Compound & Symmetry & System & Theory & Remark & EA [eV] \\
\hline
monoclinic ZrTeS4 & C2/m & two-dimensional crystal, number of layers: 3 & HSE06+D3 & - & 4.6 \\
cubic MgCuP (magnesium copper phosphide) & F-43m & (110) facet, thickness t = 6.1 Å & TASK & - & 2.7 \\
orthorhombic CsRbPb2Bi2 intermetallic & Imm2 & (010) facet, thickness t = 7.0 Å & DFT (PBEsol) & - & 3.0 \\
CoCl3 (cobalt(III) chloride) & - & neutral V_Cl in a sheet, 32-atom supercell & DFT (PBEsol) & doubtful & 5.8 \\
trigonal InAl3N2P2 & P3m1 & (11-20) facet, thickness t = 3.5 Å & HSE06 hybrid DFT & - & 3.5 \\
Cd2HgZn2S5 & Cm & (010) surface, 4.0 Å film & r2SCAN+D3(BJ)-ATM & - & 3.7 \\
monoclinic Y2CrMnO6 (yttrium chromium manganese oxide) & P21/c & (010) facet, thickness t = 8.5 Å & DFT (PBEsol) & not the ground state & 3.7 \\
triclinic CdHg2SeO6 & P-1 & (100) facet, thickness t = 11.9 Å & HSEsol & - & 5.2 \\
monoclinic Cs2CdAsH & P21/m & (100) facet, thickness t = 7.2 Å & r2SCAN meta-GGA & - & 0.5 \\
Ruddlesden-Popper barium orthostannate & I4/mmm & (100) facet, thickness t = 6.2 Å & DFT (PBEsol) & - & 2.3 \\
rhombohedral Li2HfCl6 (lithium hafnium chloride) & R-3 & two-dimensional crystal, number of layers: 3 & vdW-DF2 & - & 4.2 \\
monoclinic SnGeBi2Se5 & Cm & (010) facet, thickness t = 5.8 Å & DFT-LDA & - & 3.8 \\